Computed values

Ge₄SSeTe₂ in R3m, -0.5% biaxial strain in the (0001) plane by HSE06 -> calculated lowest direct bandgap 1.030 eV
Gd2Co2SiGe5 in Amm2 by PBEsol -> formation energy from the elements -0.65 eV/atom
HfPt₂ in Cmcm by PBEsol -> resistivity ρ at 300 K 42.1 μΩ-cm
InGaAlBP₄ in I4̄ by r2SCAN -> lowest zone-center optical phonon frequency (negative if imaginary) 120.0 cm-1, average high-frequency dielectric constant 9.495, n∞ (orientational average) 3.081
Ta2W2Al in I4/mmm, on the lattice of Ta2W2Cu by PBEsol+SOC -> calculated energy band gap 0.00 eV
BaSnF₆ in Cmme by LDA (remark: doubtful: it includes the strain energy of another functional's geometry) -> formation energy from the elements -3.27 eV/atom
Al2Ga2SnAs2Se in C2 by PBEsol -> B0 58 GPa
NaIn3 in I4/mmm by PET-OMAD-S (machine-learned potential) -> formation energy from the elements -0.10 eV/atom
Rb₂ThBr₂I₄ in C2/m by PET-MAD-S 1.6 (machine-learned potential) -> volume per atom 44.4 Å3/atom
AgBC4N4 in P-43m by MS2 -> calculated energy band gap 4.55 eV
HfMnIrRh in F-43m by PBEsol -> formation energy from the elements -0.55 eV/atom
ZnMoN₂ in P6₃/mmc, +1% biaxial strain in the (0001) plane, other dimensions held by r2SCAN -> average nearest-neighbor distance 2.146 Å, min. Mo–1NN distance 2.131 Å, maximum first-shell bond length around molybdenum 2.131 Å
Ti₄N₃ in Cmmm, -2.25% uniaxial strain along [010] by r2SCAN -> volume per atom 10.6 Å3/atom
Y3SbSe2 in Immm by r2SCAN -> formation energy from the elements -1.83 eV/atom
Mg₂CdHgZn₂Te₆ in P2, -2.4% biaxial strain in the (001) plane by r2SCAN (remark: without LO-TO splitting) -> ω_max(Γ) 281 cm-1
SrBaSeTe in R3m by v2-sregTM -> CBM effective mass 0.40 mₑ